- O_1 on Hf(0001): transition-state theory on r2SCAN+rVV10 with PBEsol's prefactor (remark: this method missed its lab check on barriers; the slab's magnetism may be an artefact) adatom hop rate per path along the easy diffusion direction at 25 °C 0.0022 s⁻¹, adatom hop rate per path along the easy diffusion direction at 100 °C 2.9 s⁻¹, adatom hop rate per path along the easy diffusion direction at 250 °C 11000 s⁻¹, adatom hop rate per path along the easy diffusion direction at 400 °C 1.1e+06 s⁻¹
- gas-phase reaction of Cu(acac)2 with SiH2Cl2 to form Cu(SiHCl2)(acac) and acetylacetone (Hacac), Hacac: acetylacetone (enol), acac: acetylacetonate: r2SCAN-D4//ωB97X-D3(BJ) (remark: not checked against measurements) ΔH‡(298 K) relative to separated reactants on the doublet surface 109.3 kJ/mol
- amorphous In-Ga-Zn-O (In:Ga:Zn = 3:2:1), In atom (neighbours O at 2.13, 2.14, 2.19 and 2.23 Å; H at 1.83 Å; nearest metal Ga at 2.96 Å; 1.83 Å from the defect) at an O vacancy holding one H (charge -1; as H on metal; the missing O was bonded to 2 In and 1 Ga; nearest metals Ga at 1.7 Å, In at 1.8 Å, In at 2.2 Å, Ga at 3.1 Å and Ga at 3.4 Å): LAK ΔSCF on r2SCAN geometries (remark: not checked against measurements; a learned potential made the glass; it may ionize in a larger cell; metals trap two of the electrons, and in HSE06 such forms are almost never as stable as charge +1; without the cell's charged background, about 0.2 eV higher per unit of positive charge) E_B(In 3d) − ⟨E_B(In 3d, defect-free film)⟩ 0.08 eV
- amorphous In-Ga-Zn-O (In:Ga:Zn = 2:1:2), In atom (bonded to 4 O; 3.92 Å from the defect) at interstitial H (charge -1; as H on metal; nearest metals Zn at 1.7 Å, Ga at 2.0 Å, Zn at 2.0 Å, Ga at 3.1 Å and Zn at 3.2 Å): r²SCAN (remark: such values missed their lab check, which had only other elements; a learned potential made the glass; usually not the lowest form at this charge) ¹¹⁵In quadrupole coupling C_Q (eQV_zz/h) 278 MHz, electric field gradient asymmetry parameter 0.34
- Ti2AlC (P63/mmc), W migration by the vacancy mechanism, starting from W on Al's site and a vacancy of Al, whose lowest pair has W moved to Ti's site: r²SCAN (remark: this method missed its lab check) extrinsic diffusion activation energy (fixed vacancy concentration) 0.81 eV
- the gas-phase protolysis SiF2I2 + HI → SiFI3 + HF: PW6B95-D3(BJ)//ωB97X-D3(BJ) (remark: the same calculation in ωB97M-V missed its lab check on activation energies) enthalpy of activation at 298 K (singlet pathway, from separated reactants) 163.1 kJ/mol
- Na_Zr substitutional defect in amorphous Ru50Zr50, mean value over the sites sampled: PBEsol on r2SCAN geometries (remark: not checked against measurements; a learned potential made the glass; only 1 site gave a value) energy of substitution with Na and Zr chemical potentials taken from the bulk elements 2.87 eV
- InGaZnO4 (P2/m), Hf on In's site next to interstitial F, with its cations ordered, on the In site with 6 O neighbours at a mean 2.19 Å, net spin 1 μB at charge +1 and 0 μB at charge 0, in a metastable form at charge 0: r²SCAN (remark: such values missed their lab check) accepting-mode phonon energy ħΩ for charge state +1, along the +1/0 configuration coordinate 26 meV, E_rel (q = 0, from the q = +1 geometry) 1.51 eV, HR factor, q = 0, starting at the q = +1 geometry 48, accepting-mode phonon energy ħΩ for charge state 0, along the +1/0 configuration coordinate 28 meV